First-principles data

Compound, Symmetry, observed, Functional, Remark, Formation energy from the elements [eV per atom]
ScAl6BN8, "P3m1, trigonal", -, PET-OMat-S (machine-learned potential), -, -1.28
In6AlP5Sb2, "R3m, rhombohedral", -, GAM, doubtful: it includes the strain energy of another functional's geometry, 0.06
NaH2PO4, "Fdd2, orthorhombic", NaH2PO4 (P21/c): formation enthalpy -1536.8 kJ/mol (298 K), r2SCAN, -, -1.96
TaPtS2Se2, "Cm, monoclinic", -, r2SCAN+D3(BJ), -, -0.71
Mn-Fe-Co-Ni compound Mn4Fe8CoNi, "C2, monoclinic", -, PBEsol, doubtful, 0.01
HfPt2SSe5, "P3m1, trigonal", -, LDA, doubtful: it includes the strain energy of another functional's geometry, -0.71
ordered Sn2CdS0.5Te2.5, "P3m1, trigonal", -, MACE-MPA-0 (machine-learned potential), -, -0.33
tungsten boride W2B3, "Cmcm, orthorhombic", -, SCAN+rVV10, doubtful: it includes the strain energy of another functional's geometry, -0.10
HgWO4, I41/a, HgWO4 (C2/c): formation enthalpy -937 kJ/mol (298 K), HSE06, -, -1.47
CaTe, Pm-3m, CaTe (Fm-3m): formation enthalpy -272.1 kJ/mol, LDA, -, -1.42
zirconium niobium palladium antimonide ZrNbPd12Sb2, "I4/mmm, tetragonal", -, rev-vdW-DF2, doubtful: it includes the strain energy of another functional's geometry, -0.48
strontium titanium molybdenum oxide Sr2TiMoO6, "Fm-3m, cubic", -, LAK, -, -3.08
tantalum vanadium tin selenide Ta2VSnSe8, "P3m1, trigonal", -, r2SCAN+rVV10, doubtful: it includes the strain energy of another functional's geometry, -0.72
lead aluminum tin oxide PbAl2SnO6, "P4/mmm, tetragonal", -, SevenNet-l3i5 (machine-learned potential), -, -1.84
Ge3SiC, "Ima2, orthorhombic", -, r2SCAN, -, 0.55
MgPb3S3Se, Pmmm, -, HSE06, doubtful: it includes the strain energy of another functional's geometry, -0.72
Re-Ni-Sn compound ReNiSn, "P-43m, cubic", -, PET-OMat-S (machine-learned potential), -, 0.46
ordered In0.2Ga0.6Al0.2Sb, "Cm, monoclinic", -, LDA, -, -0.11
cubic SrVO3, Pm-3m, -, r2SCAN+rVV10, -, -3.10
Ru-Cu compound RuCu2, "Cmcm, orthorhombic", -, LDA, -, 0.31
cobalt silicide Co5Si3, "Cmmm, orthorhombic", -, optB88-vdW, doubtful: it includes the strain energy of another functional's geometry, -0.38
La3Y2LuO9, P3m1, -, HSE06, -, -3.60
rubidium potassium lithium arsenide RbKLiAs, "P2_1/m, monoclinic", -, SOGGA, doubtful: it includes the strain energy of another functional's geometry, -0.38
Zn-Ta-Ni compound ZnTaNi2, "P4/mmm, tetragonal", -, r2SCAN+rVV10, -, -0.22
Ta3W2CN4, "P3m1, trigonal", -, r2SCAN+SOC, -, -0.82
Fe-In compound Fe2In3, "P-3m1, trigonal", -, PBEsol, -, 0.12
Mn-In compound MnIn12, "Im-3, cubic", -, r2SCAN, -, 0.00
Ce2Ni4InSi3, P-4m2, -, r2SCAN, -, -0.67
rock-salt PbTe, Fm-3m, "formation enthalpy -73.2 kJ/mol (B1, 298 K)", RPA@r2SCAN, -, -0.45
iridium copper nitride Ir3CuN, "Pm-3m, cubic", -, HSE06, -, 0.61
Fe-Ni compound Fe7Ni, "Fm-3m, cubic", -, r2SCAN+rVV10, not the ground state, 0.08
ordered Cd0.6Hg0.4Se0.8Te0.2, "Imm2, orthorhombic", -, TM, -, -0.32